compound & symmetry & method & result \\
\hline
Ca2Ag3InGe4 & P-4m2 & DFT-r2SCAN & wavelength (dip in reflectance) 570 nm; reflectance (dip in reflectance) 46 % \\
Cs$_2$LiLa(BO$_3$)$_2$ & Pbcm & DFT-r2SCAN & hole mass (along a) 2.0 m_e; hole mass (along b) 4.0 m_e; hole mass (along c) 5.4 m_e \\
PdCu & R$\bar{3}$m & DFT-r2SCAN & permittivity at 633 nm (ε1) -11; permittivity at 633 nm (ε2) 18 \\
La$_2$PdSi$_3$ & Imm2 & DFT-r2SCAN & energy of formation -0.94 eV/atom \\
Ag$_4$AuZn$_{10}$ & C2/m & DFT-r2SCAN & interband ε2 (0.5 eV) 53; interband ε2 (0.75 eV) 28; interband ε2 (1 eV) 32; interband ε2 (1.25 eV) 32; interband ε2 (1.5 eV) 23; interband ε2 (2 eV) 8.8 \\
La$_2$Co & C2/m & DFT-r2SCAN & states at the Fermi level per eV per atom of its element (La 5d) 0.56; states at the Fermi level per eV per atom of its element (La 4f) 0.060; states at the Fermi level per eV per atom of its element (Co 3d) 0.33 \\
DyBe$_{13}$ & Fm$\bar{3}$c & DFT-r2SCAN & permittivity at 633 nm (ε1) 3.5; permittivity at 633 nm (ε2) 17 \\
PtSi64 & R-3m & DFT-r2SCAN & distance to the next valence band 0.00 eV \\